{"formula": "α-silicon nitride", "case": "neutral missing nitrogen atom (V_N) (site 4 of 4), cell size N_atoms = 28", "xc": "mBJ", "net spin moment of the cell [μB]": 1, "largest spin moment on one atom [μB]": 0.117}
{"formula": "Cd2Sn3O8", "sg": "C2/m", "case": "neutral Cd-on-Sn antisite (site 2 of 2), 26-atom cell", "xc": "PBE", "net spin moment of the cell [μB]": 2, "largest spin moment on one atom [μB]": 0.267}
{"formula": "Cs2NaYF6", "sg": "Fm-3m", "case": "S substituting for F, 16.7% S", "xc": "PBE", "net spin moment of the cell [μB]": 1, "largest spin moment on one atom [μB]": 0.682}
{"formula": "trigonal MgCdZnTe3", "sg": "P3m1", "case": "indium dopant on a zinc site (In_Zn), sublattice concentration 1/4", "xc": "PBE", "remark": "doubtful: the moment doesn't fit the electron count, so bands are partly filled on this k-mesh", "net spin moment of the cell [μB]": 0.667, "largest spin moment on one atom [μB]": 0.136}
{"formula": "phoenicochroite (CrPb2O5)", "case": "neutral chromium-on-lead antisite (Cr_Pb) (5-fold site), cell size N_atoms = 32", "xc": "r2SCAN", "net spin moment of the cell [μB]": 4, "largest spin moment on one atom [μB]": 2.365}
{"formula": "HfTiO4", "sg": "Cm", "case": "N substituting for O (next to 1 Hf and 2 Ti), 4.17% N", "xc": "PBE", "net spin moment of the cell [μB]": 1, "largest spin moment on one atom [μB]": 0.597}
{"formula": "zinc-blende AlAs", "sg": "F-43m", "case": "neutral As vacancy, 54-atom cell", "xc": "PBEsol", "remark": "doubtful: the moment doesn't fit the electron count, so bands are partly filled on this k-mesh", "net spin moment of the cell [μB]": 0.750, "largest spin moment on one atom [μB]": 0.036}
{"formula": "rhombohedral silver tantalate", "sg": "R-3c", "case": "titanium dopant on a tantalum site (Ti_Ta), sublattice concentration 1/8", "xc": "SCAN", "remark": "doubtful: the moment doesn't fit the electron count, so bands are partly filled on this k-mesh", "net spin moment of the cell [μB]": 0.747, "largest spin moment on one atom [μB]": 0.053}
{"formula": "CdSiMoO6", "sg": "P312", "case": "neutral O vacancy, 27-atom cell", "xc": "PBE", "net spin moment of the cell [μB]": 2.001, "largest spin moment on one atom [μB]": 0.740}
{"formula": "WMoS2Se2", "sg": "P-6m2", "case": "neutral W-on-Se antisite, 24-atom cell", "xc": "PBE", "net spin moment of the cell [μB]": 2, "largest spin moment on one atom [μB]": 0.997}
{"formula": "In2Al5P7", "sg": "Cm", "case": "neutral In vacancy (site 1 of 2), 42-atom cell", "xc": "PBE", "remark": "doubtful: the moment doesn't fit the electron count, so bands are partly filled on this k-mesh", "net spin moment of the cell [μB]": 1.22, "largest spin moment on one atom [μB]": 0.300}
{"formula": "monoclinic GeSi2O6", "sg": "C2", "case": "neutral missing germanium atom (V_Ge), cell size N_atoms = 36", "xc": "r2SCAN", "net spin moment of the cell [μB]": 4, "largest spin moment on one atom [μB]": 0.689}
{"formula": "monoclinic Hf2TiSnO8", "sg": "P2", "case": "hydrogen dopant on an oxygen site (H_O) (site 4 of 4), sublattice concentration 1/32", "xc": "PBE", "net spin moment of the cell [μB]": 1, "largest spin moment on one atom [μB]": 0.248}
{"formula": "monoclinic ordered Ge0.5Si2.5N4", "sg": "Pm", "case": "neutral missing silicon atom (V_Si) (site 4 of 5), cell size N_atoms = 28", "xc": "WC", "net spin moment of the cell [μB]": 3.998, "largest spin moment on one atom [μB]": 0.854}
{"formula": "monoclinic LiInBr2I2", "sg": "P2/m", "case": "zinc dopant on an indium site (Zn_In), sublattice concentration 1/4", "xc": "PBE+D3(BJ)", "remark": "doubtful", "net spin moment of the cell [μB]": 0.307, "largest spin moment on one atom [μB]": 0.029}
{"formula": "cubic sodium hexafluorobismuthate", "sg": "Fm-3m", "case": "neutral missing sodium atom (V_Na), cell size N_atoms = 32", "xc": "r2SCAN", "remark": "doubtful", "net spin moment of the cell [μB]": 1}
{"formula": "orthorhombic LiC", "sg": "Immm", "case": "nitrogen dopant on a carbon site (N_C), sublattice concentration 1/16", "xc": "PBEsol", "remark": "doubtful: the moment doesn't fit the electron count, so bands are partly filled on this k-mesh", "net spin moment of the cell [μB]": 0.773, "largest spin moment on one atom [μB]": 0.077}
{"formula": "tetragonal HfZrGe2O8", "sg": "I-4", "case": "neutral missing germanium atom (V_Ge) (site 1 of 2), cell size N_atoms = 24", "xc": "LDA", "net spin moment of the cell [μB]": 4, "largest spin moment on one atom [μB]": 0.564}
{"formula": "2H-MoS2", "sg": "P63/mmc", "case": "In substituting for Mo, under +1% of biaxial strain in the (0001) plane, 1 in 8", "xc": "PBE+D3(BJ)", "remark": "doubtful", "net spin moment of the cell [μB]": 0.319, "largest spin moment on one atom [μB]": 0.045}
{"formula": "trigonal Cs3SbAsI9", "sg": "P3m1", "case": "neutral missing cesium atom (V_Cs) (site 2 of 3), cell size N_atoms = 28", "xc": "PBE", "net spin moment of the cell [μB]": 0.978, "largest spin moment on one atom [μB]": 0.061}
{"formula": "monoclinic ScTaS6", "sg": "Pm", "case": "neutral missing scandium atom (V_Sc), cell size N_atoms = 32", "xc": "rev-vdW-DF2", "remark": "doubtful", "net spin moment of the cell [μB]": 0.240, "largest spin moment on one atom [μB]": 0.047}
{"formula": "trigonal InGa3Al2As6", "sg": "P3m1", "case": "lead dopant on a gallium site (Pb_Ga) (site 1 of 3), sublattice concentration 1/12", "xc": "rSCAN", "remark": "doubtful: the moment doesn't fit the electron count, so bands are partly filled on this k-mesh", "net spin moment of the cell [μB]": 0.505, "largest spin moment on one atom [μB]": 0.045}
{"formula": "monoclinic Ga2Al3P4As", "sg": "Cm", "case": "neutral missing gallium atom (V_Ga) (site 1 of 2), cell size N_atoms = 30", "xc": "PBEsol", "remark": "doubtful: the moment doesn't fit the electron count, so bands are partly filled on this k-mesh", "net spin moment of the cell [μB]": 1.369, "largest spin moment on one atom [μB]": 0.177}
{"formula": "trigonal InGa3Te2Se2", "sg": "P3m1", "case": "phosphorus dopant on a selenium site (P_Se) (next to 3 Ga), sublattice concentration 1/8", "xc": "r²SCAN+D3(BJ)", "remark": "doubtful", "net spin moment of the cell [μB]": 0.223, "largest spin moment on one atom [μB]": 0.036}